Computed values

We ran r²SCAN+rVV10 on a shorted capacitor of polar (Pca21) Hf0.5Zr0.5O2 (001) on Ti-ended TiN(111) and under Ir(111) (8 cation planes thick, ordered alloy, rock-salt TiN and fcc Ir strained to fit the film, abrupt single-domain model, polarization counted from cubic fluorite, polarized toward the top interface, at the interface that the polarization points toward) (remark: not checked against measurements; the top electrode is strained by up to 6.9%) and found that its 2D density of Hf(film)···Ir(electrode) close contacts is 15.1 per nm², its d<sub>min</sub>(Hf_film–Ir_electrode) is 2.82 Å and its average length of interfacial contacts between Hf atoms of the film and Ir atoms of the electrode is 3.01 Å.
When a shorted capacitor of polar (Pca21) Hf0.5Zr0.5O2 (001) between O-ended IrO2(100) electrodes (8 cation planes thick, ordered alloy, rutile IrO2 strained to fit the film, abrupt single-domain model, polarization counted from cubic fluorite, with 1/2 O added for each outermost cation at its top interface, polarized toward the top interface, at the interface that the polarization points away from) is calculated with r²SCAN+rVV10 (remark: not checked against measurements; an electrode reconstructed), the 2D density of Hf(film)···Ir(electrode) close contacts is 6.3 per nm², the d<sub>min</sub>(Hf_film–Ir_electrode) is 3.11 Å and the average length of interfacial contacts between Hf atoms of the film and Ir atoms of the electrode is 3.30 Å.